With HSE06, we obtain for SrLa2O4 [Fd-3m] a lattice thermal conductivity along a at 300 K by the Boltzmann equation in HSE06 of 7.83 W/(m K), a lattice thermal conductivity along b at 300 K by the Boltzmann equation in HSE06 of 7.83 W/(m K), a lattice thermal conductivity along c at 300 K by the Boltzmann equation in HSE06 of 7.83 W/(m K), a free path beyond which half of the heat is carried at 300 K by the Boltzmann equation in HSE06 of 96.5 nm, a mean lattice thermal conductivity with one isotope of each element at 300 K by the Boltzmann equation in HSE06 of 7.84 W/(m K) and a share of the heat-carrying phonons' scattering that is by four-phonon collisions at 300 K by the Boltzmann equation in HSE06 of 4.7 %.
Calculations on ordered BeSe0.5S0.5 [P-4m2] with HSE06 yield a lattice thermal conductivity along a at 300 K by the Boltzmann equation in HSE06 of 92.94 W/(m K), a lattice thermal conductivity along b at 300 K by the Boltzmann equation in HSE06 of 92.94 W/(m K), a lattice thermal conductivity along c at 300 K by the Boltzmann equation in HSE06 of 66.74 W/(m K), a free path beyond which half of the heat is carried at 300 K by the Boltzmann equation in HSE06 of 223.3 nm, a mean lattice thermal conductivity with one isotope of each element at 300 K by the Boltzmann equation in HSE06 of 112.93 W/(m K) and a share of the heat-carrying phonons' scattering that is by four-phonon collisions at 300 K by the Boltzmann equation in HSE06 of 4.5 %.
Calculations on Gd2H4S [R-3m] with HSE06 (remark: without scattering by spins) yield a lattice thermal conductivity along a at 300 K by the Boltzmann equation in HSE06 of 17.65 W/(m K), a lattice thermal conductivity along b at 300 K by the Boltzmann equation in HSE06 of 17.65 W/(m K), a lattice thermal conductivity along c at 300 K by the Boltzmann equation in HSE06 of 12.52 W/(m K), a mean lattice thermal conductivity with one isotope of each element at 300 K by the Boltzmann equation in HSE06 of 16.71 W/(m K) and a lattice thermal conductivity in its best direction at 300 K by the Boltzmann equation in HSE06 of 17.65 W/(m K).
With HSE06, we obtain for Zn2GeS4 [I-42m] a lattice thermal conductivity along a at 300 K by the Boltzmann equation in HSE06 of 10.49 W/(m K), a lattice thermal conductivity along b at 300 K by the Boltzmann equation in HSE06 of 10.49 W/(m K), a lattice thermal conductivity along c at 300 K by the Boltzmann equation in HSE06 of 17.05 W/(m K), a free path beyond which half of the heat is carried at 300 K by the Boltzmann equation in HSE06 of 165.2 nm, a mean lattice thermal conductivity with one isotope of each element at 300 K by the Boltzmann equation in HSE06 of 13.25 W/(m K) and a share of the heat-carrying phonons' scattering that is by four-phonon collisions at 300 K by the Boltzmann equation in HSE06 of 10.3 %.